First-principles data

A sheet of NbMoSe4 (Pmmn) (1 layer) was studied in DFT-LDA, where its theoretical energy band gap equals 0.0 eV.